compound, space group, system, theory, remark, result
Ge4SSeTe2, R3m, "neutral O interstitial, 32-atom cell", HSE06, "doubtful: the cells may differ in a second way, such as a distortion that only some of them made, so their differences needn't come from the stated change", calculated E_gap (HOMO-LUMO) 0.091 eV
InAlAsSb, "Cm, #8", "neutral As antisite on the In site (next to 4 Sb), 32-atom cell", HSE06, -, calculated E_gap (HOMO-LUMO) 0.000 eV
HfTi₂Zn₃, "P4/mmm, #123", -, PBEsol, -, calculated E_gap (HOMO-LUMO) 0.000 eV
černýite (Cu₂CdSnS₄), -, "Pt at the Cd position, 1 in 4", HSE06, "doubtful: the run may have ended in a false, metastable or unconverged electronic or spin state", calculated E_gap (HOMO-LUMO) 0.000 eV
Si₄CGe₃, "Pmm2, #25", "neutral Si vacancy defect (next to 4 Ge), 32-atom cell", HSE06, -, calculated E_gap (HOMO-LUMO) 0.058 eV
Cs₂CdI₄, "P2₁/m, #11", "Al at the Cd position, 1 in 4", DD-RSH-CAM, -, calculated E_gap (HOMO-LUMO) 2.582 eV; net μ_spin per cell 1 μB; largest local spin magnetic moment μ_spin 0.249 μB
InGaAlAs₃, "P3m1, #156", "Se at the As position (next to 1 Al and 3 Ga), 1 in 12", LDA, -, calculated E_gap (HOMO-LUMO) 0.000 eV
K₂FeGeTe₄, "I4̄2m, #121", -, LDA, -, calculated E_gap (HOMO-LUMO) 0.112 eV
In₂MnZr₂S₆, "C2/m, #12", "Zn at the In position, 1 in 6", r2SCAN, not the ground state, calculated E_gap (HOMO-LUMO) 0.000 eV
In₆AlSb₇, "Imm2, #44", "neutral Al self-interstitial, 28-atom cell", HSE06, -, calculated E_gap (HOMO-LUMO) 0.000 eV
Cs5AuO2Se, P4/mmm, "neutral Se-on-Au antisite, 36-atom cell", r2SCAN, "doubtful: differences from other cells or methods may come from unequal k-meshes, smearings or other settings", calculated E_gap (HOMO-LUMO) 0.000 eV
CaPb₄S₅, "I4/m, #87", "neutral S vacancy defect (next to 2 Ca and 4 Pb), 40-atom cell", vdW-DF3-opt1, -, calculated E_gap (HOMO-LUMO) 0.477 eV